Relaxed structures from a DFT study of interstitial F in InAl3P4 (P-43m)

They can include metastable forms and reference structures, such as a clean host or a free molecule. Learned potentials proposed many of the starting structures, and made any amorphous part.

A periodic cell (Al36FIn12P48, charge -1), relaxed in r2SCAN with forces of up to 0.10 eV/Å left:
97
Lattice="5.5794 11.1589 5.5794 5.5794 5.5794 -11.1589 -5.5794 11.1589 -5.5794" pbc="T T T"
P 1.336 18.2 -15.265
Al 0.04 13.96 -13.945
P 1.532 15.314 -12.679
P 4.13 23.797 -12.594
P 4.1 18.208 -12.484
Al 2.798 8.369 -11.164
In 0.01 11.172 -11.164
Al -2.773 13.958 -11.154
Al 2.796 13.955 -11.19
In 0.054 16.714 -11.203
In 5.592 16.739 -11.127
Al 2.772 19.552 -11.104
P 4.134 9.718 -9.727
P 1.477 12.623 -9.715
P 7.016 12.633 -9.708
P -1.431 15.298 -9.72
P 4.113 15.28 -9.701
P 1.441 18.193 -9.685
P 4.137 20.89 -9.693
Al 2.796 5.572 -8.362
Al 5.54 8.386 -8.351
Al 2.798 11.149 -8.39
Al -2.772 11.155 -8.382
Al 0.008 13.946 -8.392
Al 5.567 13.954 -8.378
Al 2.784 16.734 -8.366
Al 5.586 19.534 -8.372
Al 2.802 22.329 -8.359
Al 8.352 11.217 -8.348
P 1.492 9.664 -7.062
P -1.425 12.596 -7.09
P 4.121 12.616 -7.052
P 4.121 7.024 -7.02
P 7.032 9.716 -7.027
P 1.451 15.282 -7.028
P 7.035 15.276 -7.038
P 4.124 18.2 -7.044
P 1.458 20.867 -7.034
P 7.042 20.866 -7.037
P 4.134 23.794 -7.041
In -0.006 5.584 -5.574
Al 2.796 8.347 -5.568
In 0.037 11.136 -5.614
In 5.573 11.17 -5.576
Al 2.803 13.942 -5.581
Al 8.374 13.957 -5.565
In 5.583 16.741 -5.586
In 11.131 16.733 -5.592
In 0.019 16.797 -5.594
Al 2.798 19.532 -5.58
Al -2.647 13.824 -5.41
P -1.425 9.662 -4.155
P 1.467 7.018 -4.111
P 4.129 9.699 -4.126
P 1.508 12.592 -4.146
P 7.039 12.621 -4.114
F -1.452 12.671 -4.113
P 4.131 15.286 -4.13
P 9.707 15.274 -4.112
P -1.462 15.442 -4.117
P 1.482 18.211 -4.107
P 7.049 18.184 -4.132
P 4.143 20.857 -4.138
Al -2.68 11.292 -2.893
Al -0.178 13.818 -2.932
Al 0.041 2.806 -2.769
Al 2.79 5.543 -2.773
Al -0.001 8.348 -2.797
Al 5.573 8.37 -2.786
Al 2.799 11.156 -2.794
Al 5.577 13.951 -2.787
Al 2.767 16.698 -2.775
Al 0.009 19.539 -2.781
Al 5.591 19.513 -2.799
P -1.442 7.016 -1.457
P 4.104 7.054 -1.469
P 1.446 9.708 -1.46
P 4.119 12.62 -1.457
P 1.396 15.208 -1.532
P 4.12 18.18 -1.477
P 1.544 4.05 -1.406
P 7.033 15.282 -1.449
P 1.47 20.869 -1.448
In 0.057 5.541 -0.039
Al 2.782 8.379 0.002
In 5.586 11.176 0
Al 2.766 13.969 -0.03
In 0.033 16.703 -0.046
Al 2.803 19.507 0
P 4.134 15.262 1.45
P 1.46 18.174 1.446
P 4.133 9.71 1.452
P 1.477 12.626 1.465
P 7.051 12.62 1.455
Al 2.793 11.158 2.79
Al 2.808 16.727 2.777
P 4.122 12.625 4.101

A periodic cell (Al36FIn12P48, charge +1), relaxed in r2SCAN with forces of up to 0.23 eV/Å left:
97
Lattice="5.5794 11.1589 5.5794 5.5794 5.5794 -11.1589 -5.5794 11.1589 -5.5794" pbc="T T T"
F 1.711 17.355 -14.504
Al 0.018 13.932 -13.94
Al 2.791 22.319 -13.944
Al 3.02 16.437 -13.664
P 4.117 23.785 -12.616
P 1.456 15.164 -12.483
Al 2.769 19.511 -11.156
In 5.568 22.319 -11.163
In 5.577 11.201 -11.15
Al 2.812 13.868 -11.067
In 0.008 16.747 -11.143
P 4.021 9.797 -9.747
P 1.418 12.597 -9.658
P 7.046 12.62 -9.688
P -1.466 15.284 -9.708
P 4.138 15.271 -9.683
P 1.459 18.189 -9.688
P 7.015 18.21 -9.716
P 4.101 20.864 -9.723
P 7.034 23.765 -9.701
Al 5.423 8.543 -8.363
Al -0.006 13.967 -8.366
Al 2.791 16.725 -8.36
Al 8.32 16.73 -8.408
Al -0.002 19.523 -8.361
Al 5.55 19.533 -8.383
Al 2.778 22.311 -8.37
Al 2.736 11.182 -8.325
Al 5.589 13.944 -8.346
P 4.137 7.036 -7.056
P 9.603 18.248 -7.123
P 6.997 20.879 -7.054
P 1.446 9.684 -7.018
P 7.026 9.696 -7.048
P -1.447 12.604 -7.041
P 4.12 12.615 -7.027
P 1.449 15.284 -7.024
P 7.037 15.286 -7.019
P 4.112 18.198 -7.041
P 1.448 20.861 -7.031
P 4.104 23.787 -7.05
Al -2.7 14.049 -5.67
Al 2.801 8.361 -5.577
In 0.026 11.173 -5.567
In 5.582 11.168 -5.567
Al 2.795 13.954 -5.574
Al 8.378 13.955 -5.566
In 5.571 16.749 -5.581
In 0.016 16.759 -5.573
Al 2.787 19.532 -5.58
Al 8.31 19.548 -5.598
In 5.557 22.335 -5.584
P -4.495 13 -4.5
P 1.477 7.013 -4.133
P -1.4 9.657 -4.13
P 4.132 9.694 -4.125
P 1.476 12.612 -4.114
P 7.041 12.624 -4.118
P -1.435 15.283 -4.11
P 4.124 15.288 -4.126
P 9.731 15.303 -4.113
P 1.463 18.208 -4.112
P 7.029 18.204 -4.121
P 4.118 20.868 -4.126
Al 2.795 5.578 -2.797
Al 0.044 8.326 -2.784
Al 2.8 11.145 -2.785
Al 0.024 13.934 -2.791
Al 5.577 13.954 -2.793
Al 2.786 16.734 -2.792
Al 8.361 16.745 -2.798
Al -0.005 19.532 -2.792
Al 5.566 19.531 -2.79
Al 2.782 22.32 -2.801
P 1.415 4.138 -1.466
P -1.462 7.037 -1.463
P 4.116 7.029 -1.455
P 1.463 9.692 -1.452
P 4.119 12.62 -1.465
P 1.448 15.287 -1.456
P 7.031 15.293 -1.462
P 4.099 18.21 -1.463
P -1.437 12.609 -1.441
P 1.457 20.874 -1.449
Al 2.798 8.365 0.006
In 0.022 11.137 0.022
In 5.574 11.165 -0.007
Al 2.782 13.947 -0.012
Al 8.357 13.955 -0.007
In 5.57 16.754 -0.019
Al 2.775 19.519 0.013
P 4.115 15.295 1.431
P 4.122 9.711 1.453
P 7.032 12.619 1.455
Al 5.559 13.953 2.751
Al 2.786 16.728 2.787
In 5.425 11.138 5.41

A periodic cell (Al36FIn12P48, atomic moments summing to 0.5 μB), relaxed in r2SCAN with forces of up to 0.25 eV/Å left:
97
Lattice="5.5794 11.1589 5.5794 5.5794 5.5794 -11.1589 -5.5794 11.1589 -5.5794" pbc="T T T"
F 1.601 16.459 -14.946
Al 2.791 11.153 -13.942
Al 0.025 13.955 -13.919
Al 2.799 22.328 -13.933
Al 2.89 16.322 -13.816
P 4.006 18.14 -12.722
P 4.133 12.598 -12.596
P 4.127 23.796 -12.605
P 1.465 15.114 -12.411
In -0.011 11.171 -11.163
In 5.519 16.739 -11.21
Al 2.765 19.501 -11.182
In 5.579 22.33 -11.152
In 0.023 16.734 -11.139
Al 2.827 13.841 -11.027
P 4.041 9.77 -9.711
P 7.045 12.612 -9.686
P -1.446 15.266 -9.707
P 4.145 15.277 -9.675
P 1.465 18.195 -9.685
P 6.981 18.187 -9.749
P 4.106 20.85 -9.735
P 7.042 23.778 -9.689
P 1.422 12.577 -9.633
Al 2.795 5.577 -8.374
Al 2.793 16.728 -8.355
Al 8.32 16.739 -8.413
Al 0.004 19.532 -8.361
Al 5.559 19.528 -8.388
Al 2.784 22.301 -8.373
Al 5.482 8.503 -8.332
Al 2.741 11.159 -8.322
Al 5.596 13.947 -8.344
Al -0.006 13.951 -8.348
P 9.615 18.227 -7.118
P 4.108 23.772 -7.053
P 4.144 7.026 -7.037
P 1.447 9.678 -7.012
P 7.025 9.731 -7.017
P -1.458 12.609 -7.021
P 4.112 12.619 -7.031
P 1.451 15.287 -7.018
P 7.041 15.288 -7.019
P 4.117 18.202 -7.033
P 1.452 20.862 -7.026
P 7.008 20.866 -7.048
Al -2.738 14.089 -5.681
Al -2.775 8.366 -5.559
Al 2.809 8.363 -5.579
In 0.015 11.161 -5.559
In 5.581 11.192 -5.555
Al 2.791 13.952 -5.569
Al 8.388 13.97 -5.555
In 5.577 16.748 -5.574
In 0.019 16.778 -5.573
In 11.091 16.788 -5.643
Al 2.793 19.535 -5.569
Al 8.342 19.538 -5.593
P -4.514 13.175 -4.531
P 1.503 7.01 -4.151
P -1.301 9.569 -4.123
P 4.133 9.705 -4.122
P 1.465 12.614 -4.109
P 7.047 12.632 -4.107
P -1.438 15.316 -4.128
P 4.125 15.283 -4.121
P 9.733 15.306 -4.114
P 1.464 18.216 -4.103
P 7.038 18.198 -4.118
P 4.126 20.87 -4.12
Al 2.821 5.59 -2.833
Al 0.094 8.283 -2.757
Al 2.796 11.148 -2.781
Al -0.033 13.92 -2.807
Al 5.582 13.956 -2.781
Al 2.775 16.722 -2.79
Al 5.571 19.522 -2.789
Al 0.013 19.553 -2.765
Al 2.782 22.317 -2.784
P 1.446 4.188 -1.536
P 4.117 7.044 -1.462
P 4.119 12.622 -1.457
P 1.417 15.268 -1.468
P 7.035 15.292 -1.451
P 4.1 18.193 -1.469
P 1.467 9.7 -1.437
P 1.461 20.888 -1.422
In 0.016 5.567 0.016
Al 2.799 8.369 0.017
In 5.578 11.169 0.003
Al 2.763 13.947 -0.013
Al 8.366 13.943 -0.006
In 5.57 16.749 -0.008
P 4.105 15.287 1.431
P 4.13 9.708 1.461
P 7.037 12.621 1.462
Al 5.56 13.958 2.766

A periodic cell (Al36FIn12P48, charge -1), relaxed in r2SCAN with forces of up to 0.14 eV/Å left:
97
Lattice="5.5794 11.1589 5.5794 5.5794 5.5794 -11.1589 -5.5794 11.1589 -5.5794" pbc="T T T"
P 1.455 18.198 -15.269
Al 2.801 16.76 -13.926
P 1.452 15.291 -12.611
P 4.124 23.764 -12.605
In 5.574 5.583 -11.152
Al 2.803 8.359 -11.157
In 0.001 11.191 -11.158
Al 2.788 13.95 -11.159
In -0.003 16.752 -11.155
Al 2.801 19.538 -11.149
P 4.129 9.702 -9.708
P 1.471 12.622 -9.69
P -1.451 15.282 -9.702
P 4.128 15.281 -9.713
P 1.465 18.194 -9.702
P 4.151 20.878 -9.723
P 7.008 23.765 -9.668
Al 5.575 8.371 -8.363
Al 2.757 11.109 -8.358
Al -2.808 11.185 -8.355
Al 0.004 13.948 -8.359
Al 5.583 13.935 -8.383
Al 2.802 16.739 -8.367
Al 0.009 19.534 -8.372
Al 5.576 19.523 -8.38
Al 2.797 22.304 -8.379
Al 8.358 22.307 -8.357
Al 5.566 25.103 -8.355
P 1.38 9.619 -7.12
P 4.111 12.596 -7.068
P 7.064 15.252 -7.072
P 4.136 18.187 -7.055
P 4.115 7.037 -7.038
P 7.034 9.703 -7.027
P -1.46 12.623 -7.025
P 1.462 15.284 -7.028
P 1.484 20.843 -7.041
P 7.023 20.855 -7.02
P 4.1 23.785 -7.036
Al 2.755 8.386 -5.618
In 0.022 11.115 -5.627
In 5.565 11.164 -5.583
Al -2.787 13.947 -5.566
Al 2.793 13.914 -5.586
Al 8.372 13.933 -5.581
In -0.019 16.735 -5.582
In 5.612 16.707 -5.602
In 0.016 5.566 -5.524
Al -2.82 8.402 -5.485
Al 2.819 19.496 -5.52
P 4.152 15.212 -4.164
P 1.478 7.046 -4.106
P -1.444 9.741 -4.092
P 4.116 9.69 -4.14
P 1.445 12.592 -4.137
P 7.04 12.603 -4.127
P -1.456 15.275 -4.117
P 9.708 15.269 -4.125
P 1.361 18.221 -4.126
P 7.096 18.165 -4.146
P 4.093 20.958 -4.131
F 4.187 18.129 -3.969
Al 2.981 16.93 -2.929
Al 5.384 19.347 -2.915
Al 2.792 5.576 -2.785
Al 0.002 8.373 -2.784
Al 2.791 11.151 -2.804
Al 5.577 13.924 -2.797
Al 0.045 13.974 -2.782
Al -2.784 16.73 -2.784
Al 8.38 16.727 -2.796
Al -0.033 19.545 -2.778
P 1.456 4.113 -1.456
P -1.46 7.037 -1.459
P 4.119 7.04 -1.47
P 1.457 9.707 -1.45
P -1.443 12.645 -1.454
P 4.119 12.603 -1.46
P 1.55 15.343 -1.55
P 7.022 15.286 -1.457
P 1.452 20.861 -1.437
P 4.094 18.216 -1.254
In 0.063 16.711 -0.053
In 0.002 5.578 -0.006
Al 2.794 8.367 -0.002
In 5.605 11.149 -0.024
In 0.003 11.173 0.002
Al 2.779 13.977 -0.041
Al 8.354 13.955 0.004
P 1.464 7.022 1.449
P 4.127 9.718 1.434
P 1.468 12.633 1.441
P 7.02 12.628 1.46
P 4.109 15.269 1.47
Al 2.792 11.157 2.765
Al 5.566 13.944 2.791
P 4.119 12.608 4.115

A periodic cell (Al36FIn12P48, charge -1), relaxed in r2SCAN:
97
Lattice="5.5794 11.1589 5.5794 5.5794 5.5794 -11.1589 -5.5794 11.1589 -5.5794" pbc="T T T"
P 1.457 18.203 -15.274
Al 2.785 16.734 -13.95
P 4.109 12.63 -12.615
P 1.454 15.281 -12.612
P 4.113 18.201 -12.619
P 4.09 23.79 -12.626
Al 2.798 8.364 -11.158
In 0.06 11.192 -11.177
In 5.575 11.178 -11.154
In 0.009 16.747 -11.155
In 5.581 16.758 -11.152
Al 2.784 19.534 -11.156
In 5.56 22.342 -11.17
In 5.575 5.588 -11.143
Al 2.798 13.972 -11.139
P 4.127 9.708 -9.703
P 1.476 12.641 -9.684
P 7.031 12.625 -9.694
P -1.452 15.295 -9.708
P 4.126 15.314 -9.687
P 1.459 18.198 -9.7
P 7.018 18.208 -9.676
P 4.126 20.868 -9.712
P 7.037 23.759 -9.687
Al 5.574 8.367 -8.364
Al 2.793 11.158 -8.361
Al 8.36 11.151 -8.371
Al -0.042 13.92 -8.353
Al 5.579 13.967 -8.361
Al 8.354 16.73 -8.371
Al 2.781 22.321 -8.39
Al 8.367 22.307 -8.365
Al 5.58 25.095 -8.363
Al 0.089 8.337 -8.334
Al 2.794 16.772 -8.327
Al 5.531 19.517 -8.332
P -1.561 12.552 -7.136
P 1.425 20.894 -7.102
P 4.113 7.033 -7.034
P 1.477 9.715 -6.998
P 7.02 9.707 -7.03
P 4.118 12.63 -7.035
P 1.435 15.274 -7.046
P 7.005 15.312 -7.014
P 4.014 18.295 -6.967
P 7.045 20.849 -7.044
P 4.114 23.773 -7.032
Al 2.781 2.809 -5.578
In -0.002 5.588 -5.582
Al 2.796 8.373 -5.563
In -0.061 11.197 -5.639
In 5.571 11.173 -5.573
Al -2.781 13.912 -5.616
Al 2.77 13.955 -5.579
Al 8.349 13.962 -5.581
In -0.006 16.726 -5.579
In 5.52 16.81 -5.603
Al -2.782 8.359 -5.548
Al 2.653 19.733 -5.374
F 1.646 20.974 -4.227
P 1.458 7.037 -4.112
P -1.443 9.713 -4.121
P 4.117 9.711 -4.121
P 1.427 12.609 -4.143
P 7.026 12.633 -4.122
P -1.478 15.268 -4.139
P 4.126 15.287 -4.141
P 9.708 15.269 -4.119
P 1.438 18.118 -4.082
P 7.069 18.167 -4.128
P 4.343 20.846 -4.101
Al 2.651 22.115 -2.988
Al -0.005 2.816 -2.788
Al 2.791 5.577 -2.781
Al 0 8.377 -2.785
Al 5.577 8.377 -2.801
Al 2.766 11.166 -2.799
Al -0.01 13.951 -2.799
Al 5.562 13.959 -2.792
Al 2.794 16.707 -2.777
Al 8.378 16.718 -2.794
Al 0.013 19.532 -2.79
P 4.12 7.045 -1.455
P 4.067 12.651 -1.48
P 7.029 15.289 -1.461
P 4.123 18.201 -1.461
P 1.448 4.136 -1.441
P 1.448 9.708 -1.448
P 1.431 15.283 -1.445
P 1.437 20.826 -1.372
Al 2.79 8.382 0.011
In 5.563 11.2 -0.031
Al 2.759 13.959 0.013
P 4.111 9.722 1.448
P 7.005 12.69 1.437
P 4.119 15.294 1.45
P 4.122 12.615 4.113

A periodic cell (Al18FIn6P24, charge -1), relaxed in r2SCAN with forces of up to 0.15 eV/Å left:
49
Lattice="-5.5794 -5.5794 5.5794 -5.5794 5.5794 5.5794 -5.5794 0 -11.1589" pbc="T T T"
P -7.08 1.471 -7.043
Al -8.404 -2.802 -5.563
Al -8.401 2.812 -5.6
In -11.152 -5.543 -5.539
In -5.637 0.056 -5.541
P -9.665 -4.155 -4.061
P -7.069 -1.453 -4.136
P -9.733 1.476 -4.118
Al -11.166 -2.805 -2.792
Al -8.411 -0.032 -2.802
Al -2.814 0.043 -2.766
Al -11.258 2.792 -2.814
Al -5.677 2.856 -2.739
P -9.741 -1.454 -1.454
P -4.142 -1.439 -1.462
P -7.054 1.357 -1.487
P -12.66 1.451 -1.454
P -9.909 4.145 -1.475
P -7.026 -4.051 -1.448
F -7.168 4.15 -1.357
Al -8.236 3.002 -0.209
Al -8.39 -2.769 0.007
In -5.604 -0.019 0.006
In -11.131 0.066 0.001
P -12.625 -1.431 1.366
P -1.509 -1.427 1.429
P -9.642 1.559 1.378
P -9.738 -4.076 1.485
P -7.061 -1.44 1.476
P -4.167 1.479 1.452
P -7.038 4.181 1.531
Al -5.605 -2.773 2.806
Al -2.828 0.018 2.786
Al -8.407 0.054 2.76
Al -11.149 2.805 2.751
Al -5.617 2.813 2.812
Al -13.878 -0.125 2.927
P -9.697 -1.41 4.125
P -4.145 -1.444 4.136
P -7.058 1.461 4.136
P -4.163 4.144 4.13
P -7.046 -4.102 4.158
Al -8.393 -2.755 5.579
In -11.174 0.037 5.6
In -5.603 0.011 5.588
Al -8.4 2.808 5.565
P -7.051 -1.449 7.048
P -9.704 1.493 7.059
Al -8.396 0.003 8.377

A periodic cell (Al36FIn12P48, charge -1), relaxed in r2SCAN with forces of up to 0.19 eV/Å left:
97
Lattice="5.5794 11.1589 5.5794 5.5794 5.5794 -11.1589 -5.5794 11.1589 -5.5794" pbc="T T T"
Al 0.005 13.966 -13.945
P 1.469 15.291 -12.611
Al 2.791 8.378 -11.162
In 5.577 11.17 -11.156
Al 2.805 13.952 -11.157
In 0.004 16.745 -11.158
Al 2.784 19.514 -11.185
In 0.015 11.188 -11.127
In 5.6 16.775 -11.136
P 4.131 20.843 -9.793
P 4.128 9.705 -9.701
P 1.495 12.646 -9.669
P 7.039 12.614 -9.696
P -1.45 15.288 -9.696
P 4.151 15.272 -9.72
P 1.458 18.192 -9.695
P 7.035 18.234 -9.672
P 7.039 23.772 -9.695
Al 0.005 8.376 -8.352
Al 5.583 8.376 -8.367
Al 2.808 11.164 -8.355
Al 5.587 13.945 -8.354
Al 0.008 13.956 -8.355
Al 2.782 16.686 -8.384
Al 8.356 16.737 -8.368
Al -2.788 11.16 -8.344
Al 5.511 19.568 -8.318
Al 2.886 22.168 -8.235
P 4.131 18.078 -7.069
P 1.276 20.857 -7.055
P 4.119 7.038 -7.044
P 1.464 9.708 -7.029
P 7.029 9.709 -7.036
P -1.462 12.634 -7.028
P 4.142 12.609 -7.014
P 1.446 15.279 -7.012
P 7.05 15.269 -7.021
P 9.695 18.192 -7.036
P 7.058 20.881 -7.019
P 4.146 23.83 -7.018
F 4.018 20.879 -6.943
Al 2.961 19.729 -5.792
Al 2.798 2.803 -5.576
In -0.006 5.588 -5.582
Al 2.788 8.372 -5.585
In 0.004 11.172 -5.583
Al 8.374 13.922 -5.562
Al -2.775 13.971 -5.567
Al 2.806 13.953 -5.571
In 5.587 16.712 -5.568
In 5.628 11.186 -5.532
In 0.057 16.805 -5.547
P 1.563 18.293 -4.198
P 1.465 7.035 -4.118
P -1.447 9.702 -4.133
P 4.107 9.713 -4.149
P -4.109 12.627 -4.117
P 1.462 12.619 -4.122
P 7.12 12.569 -4.056
P -1.43 15.31 -4.128
P 4.138 15.273 -4.104
P 9.71 15.289 -4.132
P 7.038 18.199 -4.12
P 4.156 20.898 -4.048
Al -2.78 5.567 -2.788
Al 2.784 5.565 -2.778
Al 5.511 8.343 -2.813
Al 0.008 8.373 -2.789
Al -2.777 11.154 -2.795
Al 2.788 11.155 -2.787
Al 5.614 13.923 -2.799
Al 0.009 13.96 -2.791
Al -2.778 16.737 -2.784
Al 8.368 16.732 -2.794
Al 2.781 16.774 -2.83
Al 0.048 19.51 -2.826
P -1.456 7.042 -1.466
P -1.45 12.611 -1.474
P 4.109 12.634 -1.469
P 1.469 15.303 -1.475
P -1.444 18.212 -1.479
P 4.121 18.197 -1.458
P 1.445 4.118 -1.449
P 4.097 7.017 -1.446
P 1.451 9.711 -1.445
P 7.032 15.289 -1.449
P 1.451 20.864 -1.445
In 0.004 0.012 -0.001
Al 2.789 8.373 0.006
In 5.526 11.182 0.02
Al 2.779 13.954 -0.005
In 0.004 16.751 -0.026
Al 2.789 19.524 0.001
P 4.13 15.278 1.447
P 4.117 9.696 1.476
P 7.04 12.616 1.459
Al 5.575 13.941 2.791

A periodic cell (Al36FIn12P48, charge +1), relaxed in r2SCAN with forces of up to 0.18 eV/Å left:
97
Lattice="5.5794 11.1589 5.5794 5.5794 5.5794 -11.1589 -5.5794 11.1589 -5.5794" pbc="T T T"
F 1.848 17.39 -14.601
Al 0.016 13.931 -13.945
Al 3.048 16.427 -13.661
P 4.115 23.781 -12.618
P 1.454 15.18 -12.502
In 5.578 11.201 -11.154
Al 2.774 19.507 -11.152
In 5.568 22.317 -11.166
Al 2.805 13.876 -11.079
In 0.011 16.75 -11.144
P 4.032 9.786 -9.748
P 1.419 12.599 -9.664
P 7.047 12.618 -9.689
P -1.46 15.282 -9.713
P 4.135 15.268 -9.686
P 1.461 18.187 -9.686
P 7.022 18.211 -9.711
P 4.104 20.863 -9.722
P 7.033 23.764 -9.703
Al 5.428 8.531 -8.353
Al -0.009 13.962 -8.364
Al 2.791 16.722 -8.359
Al 8.326 16.73 -8.406
Al 0 19.524 -8.362
Al 5.552 19.53 -8.382
Al 2.78 22.309 -8.372
Al 2.742 11.182 -8.335
Al 5.587 13.942 -8.349
P 4.131 7.033 -7.054
P 9.609 18.249 -7.122
P 6.999 20.877 -7.054
P 4.105 23.785 -7.052
P 1.445 9.69 -7.026
P 7.031 9.69 -7.046
P -1.458 12.606 -7.037
P 4.121 12.612 -7.029
P 1.448 15.28 -7.024
P 7.035 15.286 -7.024
P 4.112 18.196 -7.04
P 1.449 20.861 -7.032
Al -2.73 14.068 -5.693
Al 2.799 8.368 -5.582
In 0.021 11.173 -5.569
In 5.584 11.164 -5.568
Al 2.794 13.95 -5.575
Al 8.373 13.951 -5.571
In 5.571 16.746 -5.581
In 0.012 16.752 -5.571
Al 2.785 19.53 -5.582
Al 8.312 19.545 -5.599
In 5.557 22.333 -5.585
P -4.505 13.003 -4.507
P 1.482 7.016 -4.145
P -1.382 9.642 -4.128
P 4.132 9.695 -4.126
P 1.474 12.61 -4.115
P 7.04 12.621 -4.12
P -1.448 15.272 -4.117
P 4.124 15.285 -4.128
P 9.725 15.297 -4.116
P 1.461 18.204 -4.114
P 7.029 18.202 -4.123
P 4.115 20.868 -4.127
Al 2.803 5.587 -2.813
Al 0.055 8.317 -2.783
Al 2.798 11.142 -2.786
Al 0.019 13.93 -2.793
Al 5.577 13.951 -2.794
Al -2.789 16.734 -2.789
Al 2.786 16.732 -2.795
Al 8.358 16.741 -2.8
Al -0.002 19.528 -2.789
Al 5.565 19.532 -2.794
Al 2.78 22.319 -2.801
P 1.413 4.163 -1.497
P -1.463 7.038 -1.464
P 4.121 7.028 -1.456
P 4.118 12.617 -1.467
P 1.446 15.285 -1.461
P 7.03 15.29 -1.462
P 4.1 18.209 -1.467
P 1.467 9.688 -1.449
P -1.424 12.602 -1.427
P 1.459 20.872 -1.445
Al 2.803 8.362 0.007
In 0.032 11.133 0.033
In 5.574 11.164 -0.007
Al 2.781 13.946 -0.016
Al 8.359 13.953 -0.009
In 5.57 16.752 -0.021
Al 2.781 19.516 0.015
P 4.111 15.295 1.426
P 4.126 9.709 1.455
P 7.032 12.618 1.452
Al 5.559 13.957 2.744
Al 2.785 16.728 2.786
In 5.422 11.132 5.413

A periodic cell (Al18FIn6P24, charge +1), relaxed in r2SCAN with forces of up to 0.33 eV/Å left:
49
Lattice="-5.5794 -5.5794 5.5794 -5.5794 5.5794 5.5794 -5.5794 0 -11.1589" pbc="T T T"
P -7.06 1.46 -7.078
P -9.689 -1.416 -7.036
Al -8.384 -2.786 -5.594
In -5.617 0.031 -5.615
Al -8.416 2.761 -5.648
P -9.814 -4.122 -4.233
P -7.048 -1.442 -4.13
P -9.726 1.464 -4.142
Al -11.19 -2.784 -2.815
Al -5.442 -2.6 -2.826
Al -8.388 0.021 -2.807
Al -2.775 0.089 -2.829
Al -11.219 2.761 -2.818
Al -5.62 2.806 -2.807
P -9.718 -1.443 -1.476
P -12.648 1.455 -1.46
P -7.062 1.477 -1.478
P -9.791 4.077 -1.466
P -4.051 -1.337 -1.436
P -6.675 -3.696 -1.086
In -0.101 0.006 -0.101
In -11.183 0.028 -0.019
In -5.586 0.069 -0.016
Al -8.386 2.802 -0.029
Al -8.417 -2.598 0.133
P -9.731 -4.087 1.423
P -12.642 -1.501 1.364
P -1.47 -1.426 1.446
P -9.724 1.487 1.448
P -4.138 1.503 1.437
P -7.073 4.157 1.431
P -7.01 -1.335 1.518
Al -14.271 -0.261 2.476
Al -5.563 -2.731 2.801
Al -2.814 0.027 2.755
Al -8.386 0.081 2.822
Al -5.608 2.815 2.767
F -13.312 0.971 3.407
P -7.062 -4.043 4.073
P -9.729 -1.424 4.088
P -7.045 1.503 4.134
Al -8.388 -2.747 5.564
In -5.596 0.014 5.561
Al -8.359 2.832 5.581
In -11.067 -0.033 5.672
P -7.053 -1.423 7.02
P -9.677 1.513 7.064
Al -8.381 0.009 8.37
P -9.74 -1.437 9.672

A periodic cell (Al36FIn12P48, charge +1), relaxed in r2SCAN with forces of up to 0.16 eV/Å left:
97
Lattice="5.5794 11.1589 5.5794 5.5794 5.5794 -11.1589 -5.5794 11.1589 -5.5794" pbc="T T T"
P 1.367 18.159 -15.369
P 1.379 15.221 -12.605
P 4.502 18.587 -12.235
In -0.006 11.168 -11.152
In 5.582 11.153 -11.154
Al 2.789 13.925 -11.171
In -0.019 16.761 -11.163
Al 2.795 8.368 -11.147
Al 2.767 19.678 -10.998
P 4.135 9.697 -9.696
P 1.464 12.616 -9.698
P -1.449 15.292 -9.699
P 4.108 15.277 -9.71
P 1.461 18.193 -9.697
P 7.046 23.783 -9.691
P 4.17 20.946 -9.619
Al 5.566 8.335 -8.37
Al 0.019 8.385 -8.378
Al 2.795 11.151 -8.371
Al 0.004 13.949 -8.376
Al 5.579 13.938 -8.37
Al 2.79 16.736 -8.358
Al 5.522 25.061 -8.378
Al 5.594 19.538 -8.325
Al 2.76 22.346 -8.324
P -1.464 12.613 -7.058
P 4.099 7.035 -7.04
P 1.459 9.714 -7.028
P 7.044 9.669 -7.037
P 4.12 12.612 -7.045
P 1.453 15.276 -7.036
P 7.023 15.287 -7.044
P 4.121 18.194 -7.039
P 1.445 20.855 -7.028
P 7.045 20.872 -7.012
P 4.091 23.777 -7.008
Al 2.781 2.805 -5.561
In 0.008 5.588 -5.585
Al 2.779 8.371 -5.573
In 5.571 11.149 -5.588
In -0.007 11.183 -5.597
Al -2.791 13.915 -5.589
Al 2.795 13.944 -5.587
Al 8.346 13.938 -5.59
In -0.01 16.728 -5.587
In 5.583 16.746 -5.578
Al 2.786 19.523 -5.581
P -1.448 9.639 -4.204
P 1.46 7.036 -4.114
P 4.124 9.696 -4.126
P 1.46 12.614 -4.114
P 7.025 12.605 -4.129
P -1.457 15.248 -4.112
P 4.13 15.275 -4.136
P 9.68 15.264 -4.137
P 1.451 18.184 -4.134
P 7.045 18.194 -4.119
P 4.125 20.856 -4.132
Al -3.082 10.863 -3.083
Al 0.013 2.79 -2.784
Al 2.787 5.57 -2.784
Al -0.014 8.346 -2.791
Al 5.57 8.365 -2.78
Al 2.8 11.155 -2.788
Al 5.578 13.945 -2.795
Al 0.164 14.103 -2.805
Al -2.79 16.721 -2.788
Al 8.36 16.722 -2.792
Al 2.837 16.768 -2.82
Al -0.009 19.517 -2.812
Al 2.787 22.301 -2.801
F -2.12 12.076 -2.147
P -1.459 7.027 -1.459
P 4.112 7.032 -1.458
P 1.448 9.697 -1.47
P 4.12 12.617 -1.461
P 7.029 15.276 -1.454
P -1.473 18.196 -1.472
P 4.153 18.198 -1.488
P 1.444 20.843 -1.477
P 1.463 4.118 -1.442
P 1.546 15.371 -1.407
Al 2.78 19.478 -0.057
Al 2.789 8.361 0.001
In 5.58 11.167 0.001
Al 2.834 13.957 0.016
In 0 16.789 0.001
In 0.115 11.092 0.116
P 4.118 9.708 1.445
P 1.46 7.028 1.459
P 7.038 12.614 1.464
P 1.497 12.654 1.498
P 4.148 15.293 1.465
Al 2.801 11.153 2.8
Al 2.792 16.726 2.792
P 4.101 12.636 4.1
In 5.5 11.117 5.501
